Simulation summary

[LAK + Boltzmann transport with a constant mean free path] Hf2CoP [P21/m], r2SCAN structure, axes b < a < c (remark: the same calculation in r2SCAN missed its lab check): direction-averaged ordinary low-field Hall coefficient R_H at 295 K (negative for electrons) = 0.324 ×10⁻¹⁰ m³/C
[PBEsol + Boltzmann transport with a constant relaxation time] Zr5CuBi3 [P63/mcm], r2SCAN structure (remark: the same calculation in r2SCAN missed its lab check on Hall coefficients for a constant mean free path; so anisotropic that a polycrystal's value can lie far from the mean): ordinary Hall coefficient R_0 at 295 K in a weak field parallel to a (negative for electron-like carriers) = 4.38 ×10⁻¹⁰ m³/C, low-field ordinary Hall coefficient R_H at 295 K for B ∥ c = -10.6 ×10⁻¹⁰ m³/C, direction-averaged ordinary low-field Hall coefficient R_H at 295 K (negative for electrons) = -0.630 ×10⁻¹⁰ m³/C
[r²SCAN+SOC + Boltzmann transport with a constant relaxation time] Li2Pd3B [P4332], r2SCAN structure (remark: the same calculation in r2SCAN missed its lab check on Hall coefficients for a constant mean free path): ordinary R_H at 295 K (low-field limit, negative if electron-like) = -17.6 ×10⁻¹⁰ m³/C
[r²SCAN+SOC + Boltzmann transport with a constant mean free path] Laves phase CsBi2, r2SCAN structure (remark: the same calculation in r2SCAN missed its lab check; without dispersion, so weakly bound layers or chains may lie too far apart): ordinary R_H at 295 K (low-field limit, negative if electron-like) = -3.49 ×10⁻¹⁰ m³/C
[PBEsol + Boltzmann transport with a constant relaxation time] Lu3Ir2Ge3 [Cmcm], r2SCAN structure, axes a < b < c (remark: the same calculation in r2SCAN missed its lab check on Hall coefficients for a constant mean free path; the mean Hall coefficient's sign depends on the scattering that is assumed; so anisotropic that a polycrystal's value can lie far from the mean): ordinary Hall coefficient R_0 at 295 K in a weak field parallel to a (negative for electron-like carriers) = -5.59 ×10⁻¹⁰ m³/C, ordinary R_H (B ∥ b, B → 0, 295 K) = 2.28 ×10⁻¹⁰ m³/C, low-field ordinary Hall coefficient R_H at 295 K for B ∥ c = 6.20 ×10⁻¹⁰ m³/C, direction-averaged ordinary low-field Hall coefficient R_H at 295 K (negative for electrons) = 0.965 ×10⁻¹⁰ m³/C
[LAK + Boltzmann transport with a constant mean free path] SrCd2 [Imma], r2SCAN structure, axes a < b < c (remark: the same calculation in r2SCAN missed its lab check): ordinary Hall coefficient R_0 at 295 K in a weak field parallel to a (negative for electron-like carriers) = -2.91 ×10⁻¹⁰ m³/C, ordinary R_H (B ∥ b, B → 0, 295 K) = 1.63 ×10⁻¹⁰ m³/C, low-field ordinary Hall coefficient R_H at 295 K for B ∥ c = 1.29 ×10⁻¹⁰ m³/C, direction-averaged ordinary low-field Hall coefficient R_H at 295 K (negative for electrons) = 0.005 ×10⁻¹⁰ m³/C
[r²SCAN+SOC + Boltzmann transport with a constant mean free path] LuSi [Cmcm], r2SCAN structure, axes c < a < b (remark: the same calculation in r2SCAN missed its lab check; so anisotropic that a polycrystal's value can lie far from the mean): ordinary Hall coefficient R_0 at 295 K in a weak field parallel to a (negative for electron-like carriers) = 0.210 ×10⁻¹⁰ m³/C, ordinary R_H (B ∥ b, B → 0, 295 K) = 0.431 ×10⁻¹⁰ m³/C, low-field ordinary Hall coefficient R_H at 295 K for B ∥ c = 1.48 ×10⁻¹⁰ m³/C, direction-averaged ordinary low-field Hall coefficient R_H at 295 K (negative for electrons) = 0.706 ×10⁻¹⁰ m³/C
[r²SCAN + Boltzmann transport with a constant relaxation time] Nb5Pd4As4 [I4/m], r2SCAN structure (remark: this method missed its lab check on Hall coefficients for a constant mean free path): ordinary Hall coefficient R_0 at 295 K in a weak field parallel to a (negative for electron-like carriers) = 1.48 ×10⁻¹⁰ m³/C, low-field ordinary Hall coefficient R_H at 295 K for B ∥ c = 13.3 ×10⁻¹⁰ m³/C, direction-averaged ordinary low-field Hall coefficient R_H at 295 K (negative for electrons) = 5.41 ×10⁻¹⁰ m³/C
[PBEsol + Boltzmann transport with a constant mean free path] Ba2NiSi3 [P-62m], r2SCAN structure (remark: the same calculation in r2SCAN missed its lab check; the mean Hall coefficient's sign depends on the scattering that is assumed; so anisotropic that a polycrystal's value can lie far from the mean): ordinary Hall coefficient R_0 at 295 K in a weak field parallel to a (negative for electron-like carriers) = -0.003 ×10⁻¹⁰ m³/C, low-field ordinary Hall coefficient R_H at 295 K for B ∥ c = -7.74 ×10⁻¹⁰ m³/C, direction-averaged ordinary low-field Hall coefficient R_H at 295 K (negative for electrons) = -2.58 ×10⁻¹⁰ m³/C
[PBEsol + Boltzmann transport with a constant mean free path] LaRh2Si2 [I4/mmm], r2SCAN structure (remark: the same calculation in r2SCAN missed its lab check; a component's sign depends on the scattering that is assumed): ordinary Hall coefficient R_0 at 295 K in a weak field parallel to a (negative for electron-like carriers) = 2.51 ×10⁻¹⁰ m³/C, low-field ordinary Hall coefficient R_H at 295 K for B ∥ c = -4.69 ×10⁻¹⁰ m³/C, direction-averaged ordinary low-field Hall coefficient R_H at 295 K (negative for electrons) = 0.111 ×10⁻¹⁰ m³/C
[r²SCAN+SOC + Boltzmann transport with a constant relaxation time] CaAuSn [Imm2], r2SCAN structure, axes a < b < c (remark: the same calculation in r2SCAN missed its lab check on Hall coefficients for a constant mean free path; a component's sign depends on the scattering that is assumed; so anisotropic that a polycrystal's value can lie far from the mean): ordinary Hall coefficient R_0 at 295 K in a weak field parallel to a (negative for electron-like carriers) = 3.38 ×10⁻¹⁰ m³/C, ordinary R_H (B ∥ b, B → 0, 295 K) = 32.1 ×10⁻¹⁰ m³/C, low-field ordinary Hall coefficient R_H at 295 K for B ∥ c = 1.98 ×10⁻¹⁰ m³/C, direction-averaged ordinary low-field Hall coefficient R_H at 295 K (negative for electrons) = 12.5 ×10⁻¹⁰ m³/C
[r²SCAN+SOC + Boltzmann transport with a constant mean free path] KNb4O5F [P4/mmm], r2SCAN structure (remark: the same calculation in r2SCAN missed its lab check; a component's sign depends on the scattering that is assumed; so anisotropic that a polycrystal's value can lie far from the mean): ordinary Hall coefficient R_0 at 295 K in a weak field parallel to a (negative for electron-like carriers) = -4.69 ×10⁻¹⁰ m³/C, low-field ordinary Hall coefficient R_H at 295 K for B ∥ c = -3.46 ×10⁻¹⁰ m³/C, direction-averaged ordinary low-field Hall coefficient R_H at 295 K (negative for electrons) = -4.28 ×10⁻¹⁰ m³/C
[PBEsol + Boltzmann transport with a constant mean free path] HfNi4P2 [P42/mnm], r2SCAN structure (remark: the same calculation in r2SCAN missed its lab check): ordinary Hall coefficient R_0 at 295 K in a weak field parallel to a (negative for electron-like carriers) = 0.665 ×10⁻¹⁰ m³/C, low-field ordinary Hall coefficient R_H at 295 K for B ∥ c = 0.492 ×10⁻¹⁰ m³/C, direction-averaged ordinary low-field Hall coefficient R_H at 295 K (negative for electrons) = 0.607 ×10⁻¹⁰ m³/C
[r²SCAN + Boltzmann transport with a constant mean free path] Lu3Cu3Ga8 [Immm], r2SCAN structure, axes a < b < c (remark: this method missed its lab check; the mean Hall coefficient's sign depends on the scattering that is assumed; the bands' parts of the mean Hall coefficient nearly cancel, so unequal scattering could change even its sign): ordinary Hall coefficient R_0 at 295 K in a weak field parallel to a (negative for electron-like carriers) = -2.04 ×10⁻¹⁰ m³/C, ordinary R_H (B ∥ b, B → 0, 295 K) = -3.42 ×10⁻¹⁰ m³/C, low-field ordinary Hall coefficient R_H at 295 K for B ∥ c = 1.95 ×10⁻¹⁰ m³/C, direction-averaged ordinary low-field Hall coefficient R_H at 295 K (negative for electrons) = -1.17 ×10⁻¹⁰ m³/C
[HSE06 + Boltzmann transport with a constant relaxation time] CaCo2Si2 [I4/mmm], r2SCAN structure (remark: the same calculation in r2SCAN missed its lab check on Hall coefficients for a constant mean free path): ordinary Hall coefficient R_0 at 295 K in a weak field parallel to a (negative for electron-like carriers) = 2.75 ×10⁻¹⁰ m³/C, low-field ordinary Hall coefficient R_H at 295 K for B ∥ c = -0.997 ×10⁻¹⁰ m³/C, direction-averaged ordinary low-field Hall coefficient R_H at 295 K (negative for electrons) = 1.50 ×10⁻¹⁰ m³/C
[PBEsol + Boltzmann transport with a constant mean free path] Pd5AlI2 [I4/mmm], r2SCAN structure (remark: the same calculation in r2SCAN missed its lab check; without dispersion, so weakly bound layers or chains may lie too far apart; so anisotropic that a polycrystal's value can lie far from the mean): ordinary Hall coefficient R_0 at 295 K in a weak field parallel to a (negative for electron-like carriers) = -5.26 ×10⁻¹⁰ m³/C, low-field ordinary Hall coefficient R_H at 295 K for B ∥ c = -3.30 ×10⁻¹⁰ m³/C, direction-averaged ordinary low-field Hall coefficient R_H at 295 K (negative for electrons) = -4.60 ×10⁻¹⁰ m³/C
[PBEsol + Boltzmann transport with a constant mean free path] LaOs2B2 [Fddd], r2SCAN structure, axes a < b < c (remark: the same calculation in r2SCAN missed its lab check; the mean Hall coefficient's sign depends on the scattering that is assumed; so anisotropic that a polycrystal's value can lie far from the mean): ordinary Hall coefficient R_0 at 295 K in a weak field parallel to a (negative for electron-like carriers) = -2.42 ×10⁻¹⁰ m³/C, ordinary R_H (B ∥ b, B → 0, 295 K) = 0.963 ×10⁻¹⁰ m³/C, low-field ordinary Hall coefficient R_H at 295 K for B ∥ c = 3.67 ×10⁻¹⁰ m³/C, direction-averaged ordinary low-field Hall coefficient R_H at 295 K (negative for electrons) = 0.737 ×10⁻¹⁰ m³/C
[PBEsol + Boltzmann transport with a constant relaxation time] hexagonal CuSe, r2SCAN structure (remark: the same calculation in r2SCAN missed its lab check on Hall coefficients for a constant mean free path; so anisotropic that a polycrystal's value can lie far from the mean): ordinary Hall coefficient R_0 at 295 K in a weak field parallel to a (negative for electron-like carriers) = 4.45 ×10⁻¹⁰ m³/C, low-field ordinary Hall coefficient R_H at 295 K for B ∥ c = 7.48 ×10⁻¹⁰ m³/C, direction-averaged ordinary low-field Hall coefficient R_H at 295 K (negative for electrons) = 5.46 ×10⁻¹⁰ m³/C
[r²SCAN + Boltzmann transport with a constant relaxation time] Mg2TiIr5B2 [P4/mbm], r2SCAN structure (remark: this method missed its lab check on Hall coefficients for a constant mean free path; the mean Hall coefficient's sign depends on the scattering that is assumed; so anisotropic that a polycrystal's value can lie far from the mean): ordinary Hall coefficient R_0 at 295 K in a weak field parallel to a (negative for electron-like carriers) = 4.46 ×10⁻¹⁰ m³/C, low-field ordinary Hall coefficient R_H at 295 K for B ∥ c = -12.3 ×10⁻¹⁰ m³/C, direction-averaged ordinary low-field Hall coefficient R_H at 295 K (negative for electrons) = -1.12 ×10⁻¹⁰ m³/C
[PBEsol + Boltzmann transport with a constant mean free path] HfBe2 [P6/mmm], r2SCAN structure (remark: the same calculation in r2SCAN missed its lab check; the lattice has imaginary phonons at 295 K in one or more functionals): ordinary Hall coefficient R_0 at 295 K in a weak field parallel to a (negative for electron-like carriers) = 0.548 ×10⁻¹⁰ m³/C, low-field ordinary Hall coefficient R_H at 295 K for B ∥ c = 3.07 ×10⁻¹⁰ m³/C, direction-averaged ordinary low-field Hall coefficient R_H at 295 K (negative for electrons) = 1.39 ×10⁻¹⁰ m³/C
[HSE06 + Boltzmann transport with a constant mean free path] Zr5GeSb3 [P63/mcm], r2SCAN structure (remark: the same calculation in r2SCAN missed its lab check): ordinary Hall coefficient R_0 at 295 K in a weak field parallel to a (negative for electron-like carriers) = -18.1 ×10⁻¹⁰ m³/C, low-field ordinary Hall coefficient R_H at 295 K for B ∥ c = -4.55 ×10⁻¹⁰ m³/C, direction-averaged ordinary low-field Hall coefficient R_H at 295 K (negative for electrons) = -13.6 ×10⁻¹⁰ m³/C
[PBEsol + Boltzmann transport with a constant relaxation time] anti-Th3P4-type La4Sb3, r2SCAN structure (remark: the same calculation in r2SCAN missed its lab check on Hall coefficients for a constant mean free path; without dispersion, so weakly bound layers or chains may lie too far apart; the mean Hall coefficient's sign depends on the scattering that is assumed): ordinary R_H at 295 K (low-field limit, negative if electron-like) = 0.302 ×10⁻¹⁰ m³/C
[HSE06 + Boltzmann transport with a constant relaxation time] NiAs-type IrSn, r2SCAN structure (remark: the same calculation in r2SCAN missed its lab check on Hall coefficients for a constant mean free path; a component's sign depends on the scattering that is assumed): ordinary Hall coefficient R_0 at 295 K in a weak field parallel to a (negative for electron-like carriers) = -0.550 ×10⁻¹⁰ m³/C, low-field ordinary Hall coefficient R_H at 295 K for B ∥ c = -0.183 ×10⁻¹⁰ m³/C, direction-averaged ordinary low-field Hall coefficient R_H at 295 K (negative for electrons) = -0.428 ×10⁻¹⁰ m³/C
[PBEsol + Boltzmann transport with a constant mean free path] kotulskite (PdTe), r2SCAN structure (remark: the same calculation in r2SCAN missed its lab check; the mean Hall coefficient's sign depends on the scattering that is assumed): ordinary Hall coefficient R_0 at 295 K in a weak field parallel to a (negative for electron-like carriers) = 0.052 ×10⁻¹⁰ m³/C, low-field ordinary Hall coefficient R_H at 295 K for B ∥ c = -2.72 ×10⁻¹⁰ m³/C, direction-averaged ordinary low-field Hall coefficient R_H at 295 K (negative for electrons) = -0.872 ×10⁻¹⁰ m³/C
[PBEsol + Boltzmann transport with electron-phonon scattering] tetragonal YC2 [I4/mmm] (remark: the same calculation in r2SCAN missed its lab check on Hall coefficients for a constant mean free path): ordinary Hall coefficient R_0 at 295 K in a weak field parallel to a (negative for electron-like carriers) = -2.27 ×10⁻¹⁰ m³/C, low-field ordinary Hall coefficient R_H at 295 K for B ∥ c = -2.01 ×10⁻¹⁰ m³/C, direction-averaged ordinary low-field Hall coefficient R_H at 295 K (negative for electrons) = -2.18 ×10⁻¹⁰ m³/C, μ_Hall (295 K, e-ph scattering only, from direction-averaged quantities) = 18 cm² V⁻¹ s⁻¹
[r²SCAN + Boltzmann transport with a constant relaxation time] MgGa2 [Pbam], r2SCAN structure, axes c < a < b (remark: this method missed its lab check on Hall coefficients for a constant mean free path; so anisotropic that a polycrystal's value can lie far from the mean): ordinary Hall coefficient R_0 at 295 K in a weak field parallel to a (negative for electron-like carriers) = 1.53 ×10⁻¹⁰ m³/C, ordinary R_H (B ∥ b, B → 0, 295 K) = -0.148 ×10⁻¹⁰ m³/C, low-field ordinary Hall coefficient R_H at 295 K for B ∥ c = 8.49 ×10⁻¹⁰ m³/C, direction-averaged ordinary low-field Hall coefficient R_H at 295 K (negative for electrons) = 3.29 ×10⁻¹⁰ m³/C
[LAK + Boltzmann transport with a constant mean free path] Pt5Al3 [Pbam], r2SCAN structure, axes c < a < b (remark: the same calculation in r2SCAN missed its lab check): ordinary Hall coefficient R_0 at 295 K in a weak field parallel to a (negative for electron-like carriers) = -8.49 ×10⁻¹⁰ m³/C, ordinary R_H (B ∥ b, B → 0, 295 K) = -4.91 ×10⁻¹⁰ m³/C, low-field ordinary Hall coefficient R_H at 295 K for B ∥ c = -3.39 ×10⁻¹⁰ m³/C, direction-averaged ordinary low-field Hall coefficient R_H at 295 K (negative for electrons) = -5.60 ×10⁻¹⁰ m³/C
[r²SCAN + Boltzmann transport with a constant relaxation time] hexagonal Laves phase YOs2, r2SCAN structure (remark: this method missed its lab check on Hall coefficients for a constant mean free path; a component's sign depends on the scattering that is assumed): ordinary Hall coefficient R_0 at 295 K in a weak field parallel to a (negative for electron-like carriers) = 2.30 ×10⁻¹⁰ m³/C, low-field ordinary Hall coefficient R_H at 295 K for B ∥ c = -2.04 ×10⁻¹⁰ m³/C, direction-averaged ordinary low-field Hall coefficient R_H at 295 K (negative for electrons) = 0.850 ×10⁻¹⁰ m³/C
[LAK + Boltzmann transport with a constant relaxation time] Ti3B4 [Immm], r2SCAN structure, axes a < b < c (remark: the same calculation in r2SCAN missed its lab check on Hall coefficients for a constant mean free path; so anisotropic that a polycrystal's value can lie far from the mean): ordinary Hall coefficient R_0 at 295 K in a weak field parallel to a (negative for electron-like carriers) = 0.815 ×10⁻¹⁰ m³/C, ordinary R_H (B ∥ b, B → 0, 295 K) = 0.473 ×10⁻¹⁰ m³/C, low-field ordinary Hall coefficient R_H at 295 K for B ∥ c = -0.012 ×10⁻¹⁰ m³/C, direction-averaged ordinary low-field Hall coefficient R_H at 295 K (negative for electrons) = 0.425 ×10⁻¹⁰ m³/C
[LAK + Boltzmann transport with a constant relaxation time] Ca2Pd2Ga [C2/c], r2SCAN structure, axes b < c < a (remark: the same calculation in r2SCAN missed its lab check on Hall coefficients for a constant mean free path; the mean Hall coefficient's sign depends on the scattering that is assumed; so anisotropic that a polycrystal's value can lie far from the mean): direction-averaged ordinary low-field Hall coefficient R_H at 295 K (negative for electrons) = -1.35 ×10⁻¹⁰ m³/C
[r²SCAN + Boltzmann transport with a constant relaxation time] HfNiSi [Pnma], r2SCAN structure, axes b < a < c (remark: this method missed its lab check on Hall coefficients for a constant mean free path; a component's sign depends on the scattering that is assumed): ordinary Hall coefficient R_0 at 295 K in a weak field parallel to a (negative for electron-like carriers) = -157 ×10⁻¹⁰ m³/C, ordinary R_H (B ∥ b, B → 0, 295 K) = 28.5 ×10⁻¹⁰ m³/C, low-field ordinary Hall coefficient R_H at 295 K for B ∥ c = 83.3 ×10⁻¹⁰ m³/C, direction-averaged ordinary low-field Hall coefficient R_H at 295 K (negative for electrons) = -15.1 ×10⁻¹⁰ m³/C
[PBEsol + Boltzmann transport with a constant mean free path] NiB [Cmcm], r2SCAN structure, axes a < c < b (remark: the same calculation in r2SCAN missed its lab check): ordinary Hall coefficient R_0 at 295 K in a weak field parallel to a (negative for electron-like carriers) = 0.816 ×10⁻¹⁰ m³/C, ordinary R_H (B ∥ b, B → 0, 295 K) = 2.97 ×10⁻¹⁰ m³/C, low-field ordinary Hall coefficient R_H at 295 K for B ∥ c = 0.976 ×10⁻¹⁰ m³/C, direction-averaged ordinary low-field Hall coefficient R_H at 295 K (negative for electrons) = 1.59 ×10⁻¹⁰ m³/C